Computed values

amorphous Si33H30N29C8 at 2.342 g/cm³ by DFT-r2SCAN (remark: a learned potential made the glass) -> static dielectric constant 6.52
germanium-antimony-selenium glass (18 at.% Ge, 21 at.% Sb and 61 at.% Se) by r2SCAN+rVV10 (remark: a learned potential made the glass) -> density 4.768 g/cm³, Young's modulus 18.4 GPa, mean coordination 2.60, mean bond length 2.515 Å, formation energy -0.195 eV/atom